[r2SCAN] amorphous InGaZnO₄, O atom (bonded to 1 In, 1 Ga and 1 Zn; 3.81 Å from the defect) at an O vacancy holding one H (charge -1; as H on metal; the missing O was bonded to 1 In and 3 Zn; nearest metals In at 1.4 Å, Zn at 2.2 Å, Zn at 2.4 Å, Zn at 3.0 Å and In at 3.2 Å) (remark: not checked against measurements; a learned potential made the glass; metals trap two of the electrons, and in HSE06 such forms are almost never as stable as charge +1; includes a lasting rearrangement of the glass; without the cell's charged background, about 0.2 eV higher per unit of positive charge; with the core hole its sign may differ): O 1s binding energy shift in the initial-state approximation, relative to the O mean in the pristine film = -0.29 eV, O 1s binding energy shift without final-state effects, relative to the same atom in the absence of the defect = -0.35 eV